compound; symmetry; case; functional; result
Au3RhHf2; P4mm; neutral Au vacancy (VAu) (next to 1 Au, 5 Hf and 4 Rh), supercell of 24 atoms; DFT (LDA); density of states N(E) averaged over approximately EF ± 0.4 eV 0.458 states/eV per atom
Sr2Rh4Sn3Bi; P-4m2; neutral Sn-on-Rh antisite (site 2 of 3), 30-atom cell; HLE17; density of states N(E) averaged over approximately EF ± 0.4 eV 0.570 states/eV per atom
Zn4Mg4S3O2SeTe2; Pmm2; -; MS0; density of states N(E) averaged over approximately EF ± 0.4 eV 0.071 states/eV per atom
MoZrN2; Pnma; O-on-N substitution (ON) (next to 3 Mo and 3 Zr), 1 of 16 replaced; DFT-r2SCAN; density of states N(E) averaged over approximately EF ± 0.4 eV 0.286 states/eV per atom
Ti3SiO; Cmcm; Br-on-O substitution (BrO), 1 of 6 replaced; DFT-HSE06; density of states N(E) averaged over approximately EF ± 0.4 eV 0.330 states/eV per atom
RuFe2Sc3Si3; Amm2; -; OFR2; "density of states N(E) averaged over approximately EF ± 0.4 eV 0.534 states/eV per atom; near-EF spin polarization -10.87 %; largest local magnetic moment (spin contribution) 0.574 μB"
Ni4CaSb2; P42/mnm; neutral Ni vacancy (VNi), supercell of 28 atoms; SOGGA11; density of states N(E) averaged over approximately EF ± 0.4 eV 0.924 states/eV per atom
AlZnNb4C2; P-6m2; neutral Zn antisite on the C site (ZnC), supercell of 32 atoms; MS1; density of states N(E) averaged over approximately EF ± 0.4 eV 0.435 states/eV per atom
SnPt2STe3Se2; Cm; -; r²SCAN+D3(BJ); density of states N(E) averaged over approximately EF ± 0.4 eV 0.204 states/eV per atom
ZnSc3O; P63/m; neutral N interstitial defect (N_{i}), supercell of 30 atoms; DFT-r2SCAN; density of states N(E) averaged over approximately EF ± 0.4 eV 0.700 states/eV per atom
Al8Ni3; C2/m; -; HSE12s; density of states N(E) averaged over approximately EF ± 0.4 eV 0.390 states/eV per atom
PdNb2Zr2; I4/mmm; -; HSEsol; density of states N(E) averaged over approximately EF ± 0.4 eV 0.698 states/eV per atom